Simulation summary

- isolated B⁰–Lu⁰ atom pair, spin-polarized (unrestricted), lowest state found: scalar-relativistic r2SCAN (remark: spin-contaminated, so the true ground state's may differ) net number of unpaired electrons at 2 Å 2
- dimerized Si(100) slab (2×1 reconstruction, one terminal H per dimer atom), band of the symmetric N-C stretch of CH3 bonded to N (mixed with the rock of CH3 bonded to N; 2 modes per cell) at the reacting site after the step Si-H* + HfCp(NMe2)3 → Si-Hf(C5H5)(NMe2)2* + HNMe2, simulation cell of 1.2 nm²: r2SCAN+rVV10 (remark: the product may have lower forms) minimum harmonic wavenumber among the band's modes 955 1/cm, upper end of the band's harmonic frequency range 961 1/cm